Computed values

| Compound | Space group | Case | Functional | Remark | Ionisation energy [eV] |
|---|---|---|---|---|---|
| Na2CrF4 | P2_1/c | (010) surface plane, 14.0-Å-thick slab | PBEsol | - | 2.6 |
| HgP2 | Pna2_1 | (100) surface plane, 14.7-Å-thick slab | HISS | - | 5.3 |
| Cu2SnBr6 | R-3 | sheet, 1 layer | HSE06+D3 | - | 6.7 |
| W2Mo3S9Se | - | sheet | r²SCAN | doubtful | 5.9 |